{"formula": "monoclinic ZrO2", "case": "Ta incorporated on the Zr sublattice, charge 0, spin 1/2, about C1 symmetry, nucleus: Zr with 7 O at 2.06 to 2.27 Å, 3.47 Å from the atom with the most spin", "xc": "PBEsol on HSE06 geometries", "remark": "not checked against measurements", "e²qQ/h (⁹¹Zr) [MHz]": -24.8}
{"formula": "ordered Hf0.5Zr0.5O2", "sg": "Pc, #7", "case": "Al-Y pair (Al_{Zr}–Y_{Hf}), polar orthorhombic phase, Hf and Zr in alternate (001) planes, charge -1, spin 1/2, about C1 symmetry, nucleus: Zr with 7 O at 2.02 to 2.40 Å, 2.4 Å from the atom with the most spin", "xc": "HSE06", "remark": "this charge is never the stable one", "e²qQ/h (⁹¹Zr) [MHz]": -36.2, "η_Q": 0.78, "spin-up minus spin-down electron count in the atom's Voronoi cell [electrons]": -0.011, "s-projected spin magnetization within the atom's PAW sphere [electrons]": -0.002, "integrated d spin density inside the atomic PAW sphere [electrons]": -0.007}
{"formula": "HfO2", "sg": "Pca21", "case": "Zr on Hf's site next to Zr on Hf's site, charge -1, spin 1/2, about C1 symmetry, nucleus: Zr with 7 O at 2.08 to 2.40 Å, part of the defect, 3.23 Å from the atom with the most spin", "xc": "DD-PBE0 on HSE06 geometries", "remark": "not checked against measurements; the electron may be partly the host's own", "e²qQ/h (⁹¹Zr) [MHz]": -16.1}